Compound & System & Method & Remark & Result \\
\hline
Ge(111) whose top-layer Ge atoms each carry one H & etch step (*Ge)3GeCl + H2O(g) → (*Ge)2GeCl(OH) + *GeH (H2O breaking the Ge-Ge back bond), 1.25 nm² surface cell & transition-state theory on r²SCAN+rVV10 & this method missed its lab check on barriers & log10 r (r in s⁻¹ per free site) from the gas phase at 1 Torr, 25 °C -29.2; log10 r (r in s⁻¹ per free site) from the gas phase at 1 Torr, 250 °C -15.8; log10 r (r in s⁻¹ per free site) from the gas phase at 1 Torr, 600 °C -8.4; log10 of the rate constant (s⁻¹) from the adsorbed state at 25 °C -23.3; log10 of the rate constant (s⁻¹) from the adsorbed state at 250 °C -8.8 \\
amorphous SiO2 with 4.1 F per nm² & etch step (*O)SiF3 + CH3F(g) → *OCH3 + SiF4(g) (CH3F breaking the last Si-O back bond; once the site has reacted with 2 HF), at the Si that starts bonded to F at 1.56, F at 1.57, F at 1.57 and O at 1.60 Å, whose 1.60 Å bond breaks, 1.45 nm² cell & transition-state theory on HSE06-D3(BJ)//r²SCAN+rVV10 with a CCSD(T) cluster correction & r2SCAN+rVV10 missed its lab check on barriers; one patch of a glass that a learned potential made; one site of one small amorphous model; the surface is metastable, as it has a lower form & log₁₀ of the barrier-crossing rate (s⁻¹ per free site) from the gas phase at 25 °C and 1 Torr -46.1; log₁₀ of the barrier-crossing rate (s⁻¹ per free site) from the gas phase at 250 °C and 1 Torr -26.0; log₁₀ of the barrier-crossing rate (s⁻¹ per free site) from the gas phase at 600 °C and 1 Torr -15.0; log10 of the rate constant in s⁻¹ for reaction from the adsorbed state at 25 °C -41.4; log10 of the rate constant in s⁻¹ for reaction from the adsorbed state at 250 °C -19.3; log10 of the rate constant in s⁻¹ for reaction from the adsorbed state at 600 °C -7.5 \\